With HSE, we obtain for MgBeSi2As4 in I-4 (-1% biaxial strain in the (001) plane) an out-of-plane strain ε⊥ for the (001) orientation of 0.932 %.